Relaxed structures from a DFT study of these cases:
- a 2-atom Mg cluster on TiN(111), with a full layer of F in the places of the next N
- a single Mg adatom on TiN(111), with a full layer of F in the places of the next N
- a 3-atom Mg cluster on TiN(111), with a full layer of F in the places of the next N
- a 4-atom Mg cluster on TiN(111), with a full layer of F in the places of the next N

They can include metastable forms and reference structures, such as a clean host or a free molecule. Learned potentials proposed many of the starting structures, and made any amorphous part.

A slab (F12Mg3N36O12Ti48), relaxed in PBEsol with the first 48 atoms held:
111
Lattice="10.3475 0 0 -5.1737 8.9612 0 0 0 27.9" pbc="T T F"
O 1.725 0 2
O 6.898 0 2
O -0.862 1.494 2
O 4.311 1.494 2
O 1.725 2.987 2
O 6.898 2.987 2
O -0.862 4.481 2
O 4.311 4.481 2
O -3.449 5.974 2
O 1.725 5.974 2
O -0.862 7.468 2
O 4.311 7.468 2
Ti 3.449 0 2.95
Ti 8.623 0 2.95
Ti 0.862 1.494 2.95
Ti 6.036 1.494 2.95
Ti -1.725 2.987 2.95
Ti 3.449 2.987 2.95
Ti 0.862 4.481 2.95
Ti 6.036 4.481 2.95
Ti -1.725 5.974 2.95
Ti 3.449 5.974 2.95
Ti -4.312 7.468 2.95
Ti 0.862 7.468 2.95
N 0 0 4.17
N 5.174 0 4.17
N 2.587 1.494 4.17
N 7.761 1.494 4.17
N 0 2.987 4.17
N 5.174 2.987 4.17
N -2.587 4.481 4.17
N 2.587 4.481 4.17
N 0 5.974 4.17
N 5.174 5.974 4.17
N -2.587 7.468 4.17
N 2.587 7.468 4.17
Ti 1.725 0 5.389
Ti 6.898 0 5.389
Ti -0.862 1.494 5.389
Ti 4.311 1.494 5.389
Ti 1.725 2.987 5.389
Ti 6.898 2.987 5.389
Ti -0.862 4.481 5.389
Ti 4.311 4.481 5.389
Ti -3.449 5.974 5.389
Ti 1.725 5.974 5.389
Ti -0.862 7.468 5.389
Ti 4.311 7.468 5.389
N 3.449 0 6.614
N 8.623 0 6.611
N 0.865 1.493 6.613
N 6.035 1.493 6.614
N -1.724 2.99 6.612
N 3.448 2.985 6.613
N 0.864 4.481 6.615
N 6.035 4.484 6.612
N -1.723 5.974 6.613
N 3.448 5.976 6.613
N -4.312 7.47 6.615
N 0.862 7.466 6.613
Ti -0.002 0.009 7.847
Ti 7.762 1.499 7.844
Ti 0.003 2.982 7.846
Ti 5.171 2.991 7.84
Ti -2.589 4.485 7.846
Ti 2.595 4.477 7.849
Ti -2.586 7.465 7.845
Ti 2.584 7.471 7.844
Ti 2.591 1.488 7.854
Ti 0 5.972 7.852
Ti 5.168 5.981 7.851
Ti 0.001 8.954 7.851
N 9.488 1.486 9.04
N 4.306 4.48 9.041
N -0.861 7.468 9.041
N 1.723 0.004 9.067
N 4.312 1.496 9.062
N 1.729 2.984 9.054
N 6.901 2.99 9.058
N -0.868 4.479 9.063
N -3.447 5.973 9.059
N 1.725 5.978 9.06
N 4.308 7.475 9.067
N 1.728 8.959 9.051
Ti 0.856 1.516 10.127
Ti 6.03 1.479 10.109
Ti -1.697 2.967 10.104
Ti 3.434 2.999 10.125
Ti 0.863 4.479 10.13
Ti 6.017 4.479 10.083
Ti -1.707 6.008 10.123
Ti 3.437 5.959 10.119
Ti -4.29 7.468 10.114
Ti 0.845 7.474 10.132
Ti -1.716 8.95 10.132
Ti 3.448 8.953 10.099
F 5.183 0.02 11.416
F 2.584 1.497 11.396
F -0.011 2.991 11.421
F 2.597 4.487 11.42
F -0.002 5.972 11.407
F -2.606 7.457 11.43
F 2.62 7.493 11.435
F 5.291 2.983 11.528
F 7.728 4.393 11.499
F 5.198 5.946 11.526
F 7.639 1.721 11.638
F 5.104 8.956 11.56
Mg 6.875 3.136 13.009
Mg 4.342 8.552 13.511
Mg 5.516 5.733 13.692

A slab (F12Mg3N36O12Ti48), relaxed in RPBE with the first 48 atoms held:
111
Lattice="10.3475 0 0 -5.1737 8.9612 0 0 0 27.9" pbc="T T F"
O 1.725 0 2
O 6.898 0 2
O -0.862 1.494 2
O 4.311 1.494 2
O 1.725 2.987 2
O 6.898 2.987 2
O -0.862 4.481 2
O 4.311 4.481 2
O -3.449 5.974 2
O 1.725 5.974 2
O -0.862 7.468 2
O 4.311 7.468 2
Ti 3.449 0 2.95
Ti 8.623 0 2.95
Ti 0.862 1.494 2.95
Ti 6.036 1.494 2.95
Ti -1.725 2.987 2.95
Ti 3.449 2.987 2.95
Ti 0.862 4.481 2.95
Ti 6.036 4.481 2.95
Ti -1.725 5.974 2.95
Ti 3.449 5.974 2.95
Ti -4.312 7.468 2.95
Ti 0.862 7.468 2.95
N 0 0 4.17
N 5.174 0 4.17
N 2.587 1.494 4.17
N 7.761 1.494 4.17
N 0 2.987 4.17
N 5.174 2.987 4.17
N -2.587 4.481 4.17
N 2.587 4.481 4.17
N 0 5.974 4.17
N 5.174 5.974 4.17
N -2.587 7.468 4.17
N 2.587 7.468 4.17
Ti 1.725 0 5.389
Ti 6.898 0 5.389
Ti -0.862 1.494 5.389
Ti 4.311 1.494 5.389
Ti 1.725 2.987 5.389
Ti 6.898 2.987 5.389
Ti -0.862 4.481 5.389
Ti 4.311 4.481 5.389
Ti -3.449 5.974 5.389
Ti 1.725 5.974 5.389
Ti -0.862 7.468 5.389
Ti 4.311 7.468 5.389
N 3.449 0.003 6.66
N 0.869 1.495 6.658
N 6.035 1.496 6.669
N -1.727 2.991 6.658
N 3.447 2.986 6.66
N 0.864 4.482 6.667
N 6.036 4.478 6.661
N -1.725 5.969 6.658
N 3.446 5.977 6.661
N 0.866 7.467 6.662
N 6.036 7.465 6.666
N 3.449 8.959 6.658
Ti 0.005 0.006 7.915
Ti 2.594 1.495 7.925
Ti 7.768 1.492 7.912
Ti -0.003 2.981 7.907
Ti 5.166 2.989 7.921
Ti 2.592 4.478 7.925
Ti 7.753 4.482 7.927
Ti -0.002 5.976 7.917
Ti 5.166 5.968 7.915
Ti -2.578 7.463 7.907
Ti 2.588 7.472 7.924
Ti 0.004 8.957 7.922
N -0.864 1.503 9.064
N 4.315 4.48 9.081
N -0.868 7.465 9.07
N 1.743 0.01 9.198
N 4.287 1.484 9.213
N 1.739 2.978 9.194
N 6.899 2.986 9.204
N -0.882 4.49 9.19
N 1.726 6.005 9.212
N 6.91 5.952 9.184
N 4.305 7.471 9.197
N 1.736 8.948 9.197
Ti 8.662 0.074 10.237
Ti 0.78 1.522 10.244
Ti 6.021 1.487 10.272
Ti -1.673 2.942 10.276
Ti 3.499 3.075 10.287
Ti 0.861 4.478 10.277
Ti 5.963 4.481 10.286
Ti 3.499 5.896 10.28
Ti -1.681 6.034 10.292
Ti 6.05 7.434 10.251
Ti 0.755 7.479 10.288
Ti -1.704 8.877 10.278
F -2.582 4.485 11.536
F 0.011 2.984 11.649
F 2.575 4.484 11.644
F 0.096 0.007 11.725
F 5.186 2.94 11.654
F 0.015 5.963 11.653
F 5.187 6.018 11.651
F 2.572 7.562 11.685
F 2.526 1.369 11.755
F 7.732 1.388 11.787
F -2.675 7.668 11.908
F 0.272 8.942 11.98
Mg 1.694 0.084 13.245
Mg 1.919 8.902 13.233
Mg 9.571 0.028 14.809

A slab (F12Mg3N36O12Ti48), relaxed in PBEsol with the first 48 atoms held:
111
Lattice="10.3475 0 0 -5.1737 8.9612 0 0 0 27.9" pbc="T T F"
O 1.725 0 2
O 6.898 0 2
O -0.862 1.494 2
O 4.311 1.494 2
O 1.725 2.987 2
O 6.898 2.987 2
O -0.862 4.481 2
O 4.311 4.481 2
O -3.449 5.974 2
O 1.725 5.974 2
O -0.862 7.468 2
O 4.311 7.468 2
Ti 3.449 0 2.95
Ti 8.623 0 2.95
Ti 0.862 1.494 2.95
Ti 6.036 1.494 2.95
Ti -1.725 2.987 2.95
Ti 3.449 2.987 2.95
Ti 0.862 4.481 2.95
Ti 6.036 4.481 2.95
Ti -1.725 5.974 2.95
Ti 3.449 5.974 2.95
Ti -4.312 7.468 2.95
Ti 0.862 7.468 2.95
N 0 0 4.17
N 5.174 0 4.17
N 2.587 1.494 4.17
N 7.761 1.494 4.17
N 0 2.987 4.17
N 5.174 2.987 4.17
N -2.587 4.481 4.17
N 2.587 4.481 4.17
N 0 5.974 4.17
N 5.174 5.974 4.17
N -2.587 7.468 4.17
N 2.587 7.468 4.17
Ti 1.725 0 5.389
Ti 6.898 0 5.389
Ti -0.862 1.494 5.389
Ti 4.311 1.494 5.389
Ti 1.725 2.987 5.389
Ti 6.898 2.987 5.389
Ti -0.862 4.481 5.389
Ti 4.311 4.481 5.389
Ti -3.449 5.974 5.389
Ti 1.725 5.974 5.389
Ti -0.862 7.468 5.389
Ti 4.311 7.468 5.389
N 3.45 0.001 6.613
N 8.624 -0.001 6.611
N 0.868 1.496 6.612
N 6.036 1.494 6.619
N -1.727 2.99 6.612
N 3.449 2.988 6.613
N 0.862 4.484 6.618
N 6.034 4.478 6.615
N -1.725 5.97 6.612
N 3.447 5.974 6.614
N -4.31 7.465 6.616
N 0.865 7.467 6.615
Ti 0.008 0.004 7.843
Ti 2.595 1.496 7.844
Ti 7.768 1.491 7.842
Ti -0.005 2.986 7.839
Ti 7.751 4.479 7.849
Ti -0.006 5.98 7.848
Ti 5.168 5.969 7.847
Ti -2.576 7.463 7.838
Ti 2.592 7.471 7.845
Ti 5.167 2.986 7.851
Ti 2.586 4.482 7.852
Ti 0.002 8.956 7.852
N -0.863 1.502 9
N 4.313 4.478 9.012
N -0.871 7.465 9.004
N 1.738 0.004 9.08
N 4.293 1.483 9.088
N 1.74 2.986 9.068
N 6.898 2.986 9.082
N -0.875 4.49 9.07
N -3.437 5.958 9.068
N 1.726 5.994 9.089
N 4.308 7.469 9.07
N 1.729 8.952 9.077
Ti 8.646 0.04 10.081
Ti 0.818 1.528 10.088
Ti 6.022 1.498 10.12
Ti -1.692 2.977 10.123
Ti 3.487 3.043 10.134
Ti 0.86 4.475 10.135
Ti 5.998 4.484 10.141
Ti 3.488 5.923 10.13
Ti -1.694 5.993 10.136
Ti 6.036 7.434 10.103
Ti 0.794 7.465 10.123
Ti -1.722 8.913 10.115
F 0.001 2.965 11.435
F 5.184 2.959 11.441
F -2.58 4.483 11.378
F 2.586 4.482 11.427
F 0.01 5.974 11.441
F 5.179 6.005 11.443
F 0.084 0.019 11.501
F 2.546 7.562 11.51
F 2.515 1.357 11.575
F 7.728 1.384 11.557
F -2.694 7.676 11.668
F 0.278 8.954 11.715
Mg 1.693 0.077 12.975
Mg 1.902 8.92 12.959
Mg 9.567 0.022 14.433

A slab (F12Mg4N36O12Ti48), relaxed in r2SCAN+rVV10 with the first 48 atoms held:
112
Lattice="10.3475 0 0 -5.1737 8.9612 0 0 0 27.9" pbc="T T F"
O 1.725 0 2
O 6.898 0 2
O -0.862 1.494 2
O 4.311 1.494 2
O 1.725 2.987 2
O 6.898 2.987 2
O -0.862 4.481 2
O 4.311 4.481 2
O -3.449 5.974 2
O 1.725 5.974 2
O -0.862 7.468 2
O 4.311 7.468 2
Ti 3.449 0 2.95
Ti 8.623 0 2.95
Ti 0.862 1.494 2.95
Ti 6.036 1.494 2.95
Ti -1.725 2.987 2.95
Ti 3.449 2.987 2.95
Ti 0.862 4.481 2.95
Ti 6.036 4.481 2.95
Ti -1.725 5.974 2.95
Ti 3.449 5.974 2.95
Ti -4.312 7.468 2.95
Ti 0.862 7.468 2.95
N 0 0 4.17
N 5.174 0 4.17
N 2.587 1.494 4.17
N 7.761 1.494 4.17
N 0 2.987 4.17
N 5.174 2.987 4.17
N -2.587 4.481 4.17
N 2.587 4.481 4.17
N 0 5.974 4.17
N 5.174 5.974 4.17
N -2.587 7.468 4.17
N 2.587 7.468 4.17
Ti 1.725 0 5.389
Ti 6.898 0 5.389
Ti -0.862 1.494 5.389
Ti 4.311 1.494 5.389
Ti 1.725 2.987 5.389
Ti 6.898 2.987 5.389
Ti -0.862 4.481 5.389
Ti 4.311 4.481 5.389
Ti -3.449 5.974 5.389
Ti 1.725 5.974 5.389
Ti -0.862 7.468 5.389
Ti 4.311 7.468 5.389
N 8.62 0.005 6.625
N 0.864 1.494 6.637
N 6.039 1.496 6.628
N 3.447 2.991 6.626
N 8.62 2.985 6.624
N 0.87 4.482 6.622
N 6.035 4.479 6.637
N -1.728 5.979 6.625
N 3.444 5.968 6.622
N -4.308 7.469 6.624
N 0.861 7.471 6.634
N -1.728 8.96 6.627
Ti -0.002 0.004 7.869
Ti 5.168 0.01 7.881
Ti 2.597 1.496 7.868
Ti 7.763 1.496 7.865
Ti -0.004 2.997 7.854
Ti 5.166 2.98 7.869
Ti -2.589 4.484 7.869
Ti 2.59 4.475 7.881
Ti -0.004 5.97 7.851
Ti 5.168 5.984 7.853
Ti -2.591 7.467 7.866
Ti 2.591 7.47 7.852
N 4.309 1.498 8.998
N -0.847 4.478 8.96
N 4.306 7.453 8.96
N 6.905 0.022 9.12
N 9.458 1.487 9.126
N 1.736 3.009 9.115
N 6.921 2.99 9.139
N 4.287 4.48 9.117
N -3.43 5.995 9.125
N 1.738 5.95 9.123
N -0.883 7.473 9.122
N -3.463 8.942 9.139
Ti 3.48 0.097 10.182
Ti 0.86 1.527 10.171
Ti 5.938 1.514 10.181
Ti 3.493 2.907 10.199
Ti -1.633 3.077 10.188
Ti 0.781 4.477 10.2
Ti 6.009 4.502 10.172
Ti -1.639 5.886 10.154
Ti 3.492 6.042 10.199
Ti 5.912 7.432 10.189
Ti 0.864 7.468 10.161
Ti 3.483 8.842 10.154
F 7.837 1.496 11.448
F 2.58 4.492 11.381
F -2.626 7.404 11.448
F 2.532 1.491 11.503
F 5.202 3.032 11.5
F 0.012 8.94 11.491
F -0.03 0.078 11.581
F 7.711 4.542 11.581
F 0.015 6.029 11.6
F 2.533 7.484 11.597
F -0.17 2.688 11.771
F 5.526 5.971 11.777
Mg 9.295 1.258 13.04
Mg -3.146 6.018 13.042
Mg -0.311 6.54 13.815
Mg 2.253 8.029 13.831

A slab (F12Mg4N36O12Ti48), relaxed in r2SCAN+rVV10 with the first 48 atoms held:
112
Lattice="10.3475 0 0 -5.1737 8.9612 0 0 0 27.9" pbc="T T F"
O 1.725 0 2
O 6.898 0 2
O -0.862 1.494 2
O 4.311 1.494 2
O 1.725 2.987 2
O 6.898 2.987 2
O -0.862 4.481 2
O 4.311 4.481 2
O -3.449 5.974 2
O 1.725 5.974 2
O -0.862 7.468 2
O 4.311 7.468 2
Ti 3.449 0 2.95
Ti 8.623 0 2.95
Ti 0.862 1.494 2.95
Ti 6.036 1.494 2.95
Ti -1.725 2.987 2.95
Ti 3.449 2.987 2.95
Ti 0.862 4.481 2.95
Ti 6.036 4.481 2.95
Ti -1.725 5.974 2.95
Ti 3.449 5.974 2.95
Ti -4.312 7.468 2.95
Ti 0.862 7.468 2.95
N 0 0 4.17
N 5.174 0 4.17
N 2.587 1.494 4.17
N 7.761 1.494 4.17
N 0 2.987 4.17
N 5.174 2.987 4.17
N -2.587 4.481 4.17
N 2.587 4.481 4.17
N 0 5.974 4.17
N 5.174 5.974 4.17
N -2.587 7.468 4.17
N 2.587 7.468 4.17
Ti 1.725 0 5.389
Ti 6.898 0 5.389
Ti -0.862 1.494 5.389
Ti 4.311 1.494 5.389
Ti 1.725 2.987 5.389
Ti 6.898 2.987 5.389
Ti -0.862 4.481 5.389
Ti 4.311 4.481 5.389
Ti -3.449 5.974 5.389
Ti 1.725 5.974 5.389
Ti -0.862 7.468 5.389
Ti 4.311 7.468 5.389
N 8.618 0.001 6.628
N 0.859 1.489 6.634
N 6.04 1.491 6.625
N 3.444 2.993 6.622
N 8.618 2.981 6.626
N 0.869 4.479 6.622
N 6.035 4.481 6.638
N -1.728 5.976 6.625
N 3.447 5.971 6.627
N -4.309 7.464 6.629
N 0.863 7.466 6.639
N -1.728 8.955 6.626
Ti 2.591 1.491 7.854
Ti 7.756 1.493 7.869
Ti -0.006 2.99 7.851
Ti 5.166 2.978 7.855
Ti 2.592 4.489 7.877
Ti 7.757 4.475 7.87
Ti -0.005 5.966 7.858
Ti 5.166 5.98 7.873
Ti -2.584 7.462 7.866
Ti 2.595 7.464 7.872
Ti 5.165 8.948 7.879
Ti -0.005 8.957 7.87
N 4.306 1.511 8.963
N -0.846 4.485 8.961
N 4.308 7.463 8.999
N 6.881 0.017 9.143
N 9.461 1.487 9.117
N 1.739 3.01 9.116
N 6.919 2.967 9.128
N 4.288 4.485 9.111
N -3.426 5.968 9.144
N 1.735 5.953 9.117
N -0.89 7.47 9.125
N -3.442 8.939 9.116
Ti 3.484 0.116 10.148
Ti 0.859 1.493 10.158
Ti 5.913 1.531 10.193
Ti 3.492 2.927 10.195
Ti -1.633 3.074 10.156
Ti 0.787 4.475 10.198
Ti 6.004 4.455 10.179
Ti -1.629 5.882 10.194
Ti 3.492 6.051 10.2
Ti 0.854 7.43 10.18
Ti 5.938 7.451 10.181
Ti 3.482 8.867 10.182
F 2.58 4.472 11.384
F 0.011 0.02 11.49
F 2.541 1.49 11.53
F 7.729 1.557 11.451
F 5.202 5.929 11.503
F -2.513 7.477 11.455
F 2.531 7.47 11.504
F 0.025 2.924 11.586
F 7.718 4.412 11.589
F -0.05 8.893 11.596
F 5.548 2.983 11.795
F -0.192 6.3 11.798
Mg 7.219 2.934 13.029
Mg -1.081 7.713 13.023
Mg -0.356 2.308 13.906
Mg 2.187 0.765 14.094

A slab (F12Mg4N36O12Ti48), relaxed in r2SCAN+rVV10 with the first 48 atoms held:
112
Lattice="10.3475 0 0 -5.1737 8.9612 0 0 0 27.9" pbc="T T F"
O 1.725 0 2
O 6.898 0 2
O -0.862 1.494 2
O 4.311 1.494 2
O 1.725 2.987 2
O 6.898 2.987 2
O -0.862 4.481 2
O 4.311 4.481 2
O -3.449 5.974 2
O 1.725 5.974 2
O -0.862 7.468 2
O 4.311 7.468 2
Ti 3.449 0 2.95
Ti 8.623 0 2.95
Ti 0.862 1.494 2.95
Ti 6.036 1.494 2.95
Ti -1.725 2.987 2.95
Ti 3.449 2.987 2.95
Ti 0.862 4.481 2.95
Ti 6.036 4.481 2.95
Ti -1.725 5.974 2.95
Ti 3.449 5.974 2.95
Ti -4.312 7.468 2.95
Ti 0.862 7.468 2.95
N 0 0 4.17
N 5.174 0 4.17
N 2.587 1.494 4.17
N 7.761 1.494 4.17
N 0 2.987 4.17
N 5.174 2.987 4.17
N -2.587 4.481 4.17
N 2.587 4.481 4.17
N 0 5.974 4.17
N 5.174 5.974 4.17
N -2.587 7.468 4.17
N 2.587 7.468 4.17
Ti 1.725 0 5.389
Ti 6.898 0 5.389
Ti -0.862 1.494 5.389
Ti 4.311 1.494 5.389
Ti 1.725 2.987 5.389
Ti 6.898 2.987 5.389
Ti -0.862 4.481 5.389
Ti 4.311 4.481 5.389
Ti -3.449 5.974 5.389
Ti 1.725 5.974 5.389
Ti -0.862 7.468 5.389
Ti 4.311 7.468 5.389
N 3.447 0.004 6.625
N 0.866 1.493 6.625
N 6.035 1.492 6.638
N -1.728 2.991 6.625
N 3.446 2.983 6.625
N 0.862 4.48 6.638
N 6.041 4.48 6.625
N -1.728 5.969 6.626
N 3.446 5.977 6.625
N 0.867 7.468 6.625
N 6.035 7.467 6.638
N 3.447 8.957 6.625
Ti -0.005 0.008 7.866
Ti 2.587 1.494 7.869
Ti 7.774 1.493 7.86
Ti -0.007 2.976 7.861
Ti 5.167 2.998 7.861
Ti -2.587 4.481 7.876
Ti 2.596 4.48 7.867
Ti -0.007 5.985 7.86
Ti 5.167 5.962 7.86
Ti -2.574 7.467 7.861
Ti 2.587 7.468 7.87
Ti -0.005 8.953 7.867
N -0.858 1.487 8.98
N 4.304 4.481 8.98
N -0.858 7.475 8.98
N 1.728 0.029 9.122
N 4.284 1.482 9.121
N 1.749 2.969 9.12
N 6.91 3.008 9.124
N -0.886 4.48 9.123
N -3.437 5.953 9.123
N 1.748 5.991 9.122
N 4.284 7.48 9.12
N 1.728 8.931 9.121
Ti 6.029 1.48 10.133
Ti 0.875 4.479 10.133
Ti 6.027 7.478 10.133
Ti 8.663 0.088 10.202
Ti 0.765 1.504 10.202
Ti -1.673 2.898 10.189
Ti 3.505 3.067 10.202
Ti 5.933 4.483 10.189
Ti 3.507 5.895 10.203
Ti -1.673 6.063 10.188
Ti 0.765 7.459 10.202
Ti -1.683 8.873 10.202
F 2.587 1.495 11.373
F -2.587 4.481 11.384
F 2.588 7.469 11.373
F 5.212 0.065 11.518
F 2.511 4.48 11.518
F 5.211 8.896 11.518
F -2.735 7.401 11.65
F 7.612 1.56 11.652
F 5.306 2.892 11.651
F 0.017 3.15 11.652
F 0.017 5.812 11.65
F 5.306 6.071 11.653
Mg 6.529 2.348 13.253
Mg -0.119 4.481 13.254
Mg -3.818 6.618 13.255
Mg -2.585 4.483 14.7

A slab (F12Mg4N36O12Ti48), relaxed in r2SCAN+rVV10 with the first 48 atoms held:
112
Lattice="10.3475 0 0 -5.1737 8.9612 0 0 0 27.9" pbc="T T F"
O 1.725 0 2
O 6.898 0 2
O -0.862 1.494 2
O 4.311 1.494 2
O 1.725 2.987 2
O 6.898 2.987 2
O -0.862 4.481 2
O 4.311 4.481 2
O -3.449 5.974 2
O 1.725 5.974 2
O -0.862 7.468 2
O 4.311 7.468 2
Ti 3.449 0 2.95
Ti 8.623 0 2.95
Ti 0.862 1.494 2.95
Ti 6.036 1.494 2.95
Ti -1.725 2.987 2.95
Ti 3.449 2.987 2.95
Ti 0.862 4.481 2.95
Ti 6.036 4.481 2.95
Ti -1.725 5.974 2.95
Ti 3.449 5.974 2.95
Ti -4.312 7.468 2.95
Ti 0.862 7.468 2.95
N 0 0 4.17
N 5.174 0 4.17
N 2.587 1.494 4.17
N 7.761 1.494 4.17
N 0 2.987 4.17
N 5.174 2.987 4.17
N -2.587 4.481 4.17
N 2.587 4.481 4.17
N 0 5.974 4.17
N 5.174 5.974 4.17
N -2.587 7.468 4.17
N 2.587 7.468 4.17
Ti 1.725 0 5.389
Ti 6.898 0 5.389
Ti -0.862 1.494 5.389
Ti 4.311 1.494 5.389
Ti 1.725 2.987 5.389
Ti 6.898 2.987 5.389
Ti -0.862 4.481 5.389
Ti 4.311 4.481 5.389
Ti -3.449 5.974 5.389
Ti 1.725 5.974 5.389
Ti -0.862 7.468 5.389
Ti 4.311 7.468 5.389
N 3.45 0.005 6.629
N 0.869 1.494 6.625
N 6.034 1.491 6.639
N -1.725 2.99 6.625
N 3.449 2.983 6.626
N 0.861 4.481 6.639
N 6.043 4.479 6.625
N -1.723 5.968 6.629
N 3.445 5.981 6.622
N -4.308 7.467 6.632
N 0.863 7.467 6.627
N 3.445 8.954 6.622
Ti 0 0.005 7.85
Ti 2.589 1.5 7.869
Ti 7.77 1.492 7.858
Ti 0.006 2.985 7.871
Ti 5.18 2.988 7.871
Ti -2.584 4.475 7.869
Ti 2.597 4.48 7.857
Ti -0.002 5.982 7.874
Ti 5.174 5.968 7.851
Ti -2.571 7.467 7.876
Ti 2.574 7.468 7.875
Ti -0.002 8.952 7.873
N 9.474 1.479 8.963
N 4.3 4.495 8.963
N -0.855 7.467 8.998
N 1.741 0.018 9.116
N 4.305 1.518 9.148
N 1.735 2.961 9.128
N 6.909 3.013 9.129
N -0.869 4.457 9.147
N -3.432 5.956 9.114
N 1.731 5.995 9.116
N 4.285 7.468 9.11
N 1.731 8.94 9.114
Ti 0.742 1.461 10.15
Ti 5.916 4.515 10.149
Ti 8.658 0.06 10.192
Ti 6.075 1.48 10.184
Ti 8.653 2.857 10.195
Ti 3.478 3.117 10.195
Ti 0.9 4.49 10.184
Ti 3.486 5.914 10.192
Ti -1.664 6.052 10.181
Ti -4.31 7.466 10.157
Ti 0.774 7.471 10.201
Ti -1.662 8.882 10.181
F 2.597 7.468 11.384
F 5.194 0.051 11.507
F 2.543 1.545 11.454
F 7.717 4.43 11.455
F 0.021 5.924 11.506
F 5.198 6.021 11.524
F -2.611 7.467 11.494
F 5.196 8.914 11.521
F 0.085 2.965 11.61
F 5.258 3.009 11.607
F 7.57 1.841 11.811
F 2.396 4.134 11.809
Mg 1.629 2.655 13.013
Mg 6.8 3.32 13.013
Mg 1.043 0.013 14.229
Mg 6.242 5.973 14.216

A slab (F12Mg4N36O12Ti48), relaxed in RPBE with the first 48 atoms held:
112
Lattice="10.3475 0 0 -5.1737 8.9612 0 0 0 27.9" pbc="T T F"
O 1.725 0 2
O 6.898 0 2
O -0.862 1.494 2
O 4.311 1.494 2
O 1.725 2.987 2
O 6.898 2.987 2
O -0.862 4.481 2
O 4.311 4.481 2
O -3.449 5.974 2
O 1.725 5.974 2
O -0.862 7.468 2
O 4.311 7.468 2
Ti 3.449 0 2.95
Ti 8.623 0 2.95
Ti 0.862 1.494 2.95
Ti 6.036 1.494 2.95
Ti -1.725 2.987 2.95
Ti 3.449 2.987 2.95
Ti 0.862 4.481 2.95
Ti 6.036 4.481 2.95
Ti -1.725 5.974 2.95
Ti 3.449 5.974 2.95
Ti -4.312 7.468 2.95
Ti 0.862 7.468 2.95
N 0 0 4.17
N 5.174 0 4.17
N 2.587 1.494 4.17
N 7.761 1.494 4.17
N 0 2.987 4.17
N 5.174 2.987 4.17
N -2.587 4.481 4.17
N 2.587 4.481 4.17
N 0 5.974 4.17
N 5.174 5.974 4.17
N -2.587 7.468 4.17
N 2.587 7.468 4.17
Ti 1.725 0 5.389
Ti 6.898 0 5.389
Ti -0.862 1.494 5.389
Ti 4.311 1.494 5.389
Ti 1.725 2.987 5.389
Ti 6.898 2.987 5.389
Ti -0.862 4.481 5.389
Ti 4.311 4.481 5.389
Ti -3.449 5.974 5.389
Ti 1.725 5.974 5.389
Ti -0.862 7.468 5.389
Ti 4.311 7.468 5.389
N 8.62 0.006 6.66
N 0.864 1.493 6.67
N 6.04 1.497 6.66
N 3.45 2.987 6.66
N 8.62 2.986 6.66
N 0.869 4.48 6.656
N 6.036 4.479 6.67
N -1.728 5.979 6.66
N 3.447 5.968 6.656
N -4.309 7.47 6.659
N 0.861 7.47 6.664
N -1.729 8.959 6.66
Ti 5.168 0.012 7.918
Ti 10.342 0.003 7.922
Ti 2.594 1.492 7.92
Ti 7.764 1.501 7.926
Ti -0.005 2.994 7.91
Ti 5.172 2.981 7.921
Ti -2.587 4.487 7.922
Ti 2.594 4.468 7.926
Ti -0.004 5.97 7.899
Ti 5.17 5.983 7.91
Ti -2.594 7.468 7.926
Ti 2.594 7.469 7.9
N 4.308 1.5 9.072
N -0.847 4.475 9.055
N 4.309 7.453 9.055
N 6.905 0.02 9.189
N 9.462 1.495 9.206
N 1.734 2.997 9.194
N 6.92 2.991 9.225
N 4.301 4.478 9.196
N -3.438 5.995 9.205
N 1.736 5.955 9.179
N -0.884 7.47 9.192
N -3.464 8.947 9.224
Ti 3.479 8.853 10.248
Ti 3.49 0.09 10.273
Ti 0.856 1.526 10.286
Ti 5.938 1.502 10.274
Ti 3.49 2.917 10.291
Ti -1.641 3.066 10.293
Ti 0.802 4.494 10.279
Ti 6.019 4.5 10.286
Ti -1.647 5.888 10.251
Ti 3.47 6.033 10.28
Ti 5.927 7.437 10.288
Ti 0.862 7.468 10.257
F 2.583 4.487 11.54
F 7.795 1.473 11.628
F -2.593 7.433 11.627
F 0.007 8.947 11.645
F 2.541 1.485 11.657
F 5.205 3.023 11.657
F 0.02 5.997 11.656
F 2.556 7.461 11.656
F 10.255 0.045 11.812
F -2.589 4.595 11.816
F -0.214 2.684 11.981
F 5.524 6.018 11.975
Mg 9.221 1.257 13.254
Mg -3.138 6.126 13.253
Mg -0.785 7.234 14.782
Mg 1.893 8.755 14.775
